According to rev-vdW-DF2, the decomposition of adsorbed TaF₂ to adsorbed TaF and adsorbed F on the nitrogen-terminated (101̄1) face of ε-TaN has a Ta-F distance in the transition state (breaking bond) of 3.05 Å, a magnitude of the transition state's imaginary frequency (rigid slab) of 55 cm-1, a net Bader charge on the adsorbate in the transition state of 0.09 e and a zero-point correction to the forward barrier of -0.02 eV.